First-principles data

Calculations on molybdenum diffusion along the coincidence-site-lattice interface between rhodium (111) and titanium-terminated TiN(111) (16:13 lattice match, 13.9° rotation, strains of -0.4% and -0.4% in TiN) with r²SCAN (remark: this method missed its lab check; an idealized interface) yield an energy difference between substitutional Mo and the most stable state of Mo there of 0.00 eV.